Compound  Space group  System  Functional  Remark  Result
Mg2RhCuSb2  P-4m2, tetragonal  (001) face  DFT-r2SCAN  -  surface energy σ 1.02 J m⁻²
Ca3Ge2S2  R-3m, rhombohedral  -  DFT-r2SCAN  -  ΔEf -1.63 eV/atom
Li2Al2SeS3  C2, monoclinic  -  DFT-r2SCAN  -  mean atomic volume 20.6 Å³ per atom
Sc6HfSe8  Fm-3m  -  DFT-r2SCAN  -  modulus of rigidity (G) 46 GPa; elastic modulus 116 GPa
AgSc23Te12S24  Pmm2  -  HSEsol  -  ρ 3.91 g/cm³; ΔE vs. competing phases 79 meV/atom
(H3O)8NiSn3(Cl2)Cl22·32H2O  P1, triclinic  -  r²SCAN+rVV10  the magnetic order is undecided  magnetic moment per atom 0.01 μB per atom
RbSr2GdSn12O16  P1  -  DFT-r2SCAN  -  ρ 5.70 g/cm³; ΔE vs. competing phases 95 meV/atom; energy of cohesion 4.68 eV/atom
Ba2AlSbS2  Pnma  (201) surface  DFT-r2SCAN  -  surface energy σ 0.58 J m⁻²